We ran r2SCAN+rVV10 with HSE06 band edges on the zirconium ditelluride–single-layer molybdenum diselenide interface (remark: this method failed a lab check: a barrier's change between two contacts, against spectra) and found that its electron barrier is 1.158 eV and its hole barrier is 0.647 eV.
We ran a dielectric-dependent hybrid + spin-orbit coupling on the potassium niobate/sodium niobate heterojunction on KNbO3(001) (remark: this method failed a lab check: barrier for electrons) and found that its electron barrier from the first layer into the second is 0.259 eV.
When the zirconium diboride–3C-SiC(110) interface is calculated with DFT-r2SCAN, the interface energy is 3.30 J/m².
When P4mm PbTiO3(100) on F-43m GaSb(110) is calculated with r2SCAN+rVV10, the work of separation is 0.63 J/m², the shortest distance across is 1.95 Å and the interface dipole is -0.55 eV.
When the rhenium(10-10)/triclinic HZO(110) [baddeleyite (110)] interface is calculated with r2SCAN+rVV10 (remark: this method failed a lab check: work of separation), the work of separation is 2.03 J/m².
When single-layer molybdenum disulfide covered by a-Al2O3 is calculated with dielectric-dependent PBE0 (remark: a learned potential made the glass; this method failed its lab check), the calculated insulator gap is 7.250 eV.
We ran r2SCAN+rVV10 on P4132 Ta3Al2C(110) on F-43m CdS(110) (remark: this method failed a lab check: work of separation) and found that its work of separation is 1.81 J/m².
We ran r2SCAN+rVV10 on Ba(110) on ZrN(110) (rock salt structure) and found that its work of separation is 2.01 J/m², its work of adhesion (at most twice the metal's surface energy) is 0.80 J/m², its contact angle is 0 degrees and its spacing is 2.34 Å.
When silicon covered by a-SnO2 is calculated with DFT-r2SCAN (remark: a learned potential made the glass; this method failed its lab check), the insulator density is 6.070 g/cm³ and the insulator's optical permittivity is 4.115.
When the molybdenum disilicide–6H-SiC(000-1) interface is calculated with r2SCAN with HSE06 band edges (remark: this method failed its lab check), the electron barrier is 1.24 eV and the hole barrier is 1.67 eV. Experiment gives MoSi2 on SiC (6H) a Schottky barrier for electrons of 1 eV ((000-1) face, n-type, C-face, as-deposited sputtered contact).
We ran r2SCAN+rVV10 on the iridium(001)/monoclinic tungsten trioxide-type tungsten trioxide (−101) interface and found that its spacing is 1.57 Å.
When the niobium(110)/VSi-terminated A15-type trivanadium silicide (001) interface is calculated with r2SCAN+rVV10, the work of separation is 4.57 J/m², the work of adhesion (at most twice the metal's surface energy) is 4.57 J/m², the contact angle is 32 degrees and the spacing is 2.15 Å.